Calculated properties

elementary step SiCl₃CH₃* + * → CH₃* + SiCl₃* on Mo(110)
functional: harmonic transition-state theory on RPBE//rev-vdW-DF2
remark: the path may rise further; only an estimate, as no saddle converged; further bonds break past the saddle
log10 of the reverse rate constant in s⁻¹ at 300 °C, per site at unit coverages: -0.8
log10 of the reactive sticking coefficient at 300 °C: -9.6

elementary step Mo(PF₃)₅* + * → Mo(PF₃)₄* + PF₃* on tetragonal MoSi₂(112) with Si termination
functional: harmonic transition-state theory on optB88-vdW//rev-vdW-DF2
remark: the same calculation in rev-vdW-DF2 missed its lab check on barriers; the surface itself rearranges
log10 of the reverse rate constant in s⁻¹ at 300 °C, per site at unit coverages: 5.7

the reaction RuO(cymene)* → RuO* + cymene* on Ru(10-15), cymene: p-cymene
functional: harmonic transition-state theory on RPBE//rev-vdW-DF2
remark: the path may not begin at the reactant's pose
log10 of the reverse rate constant in s⁻¹ at 300 °C, per site at unit coverages: 7.9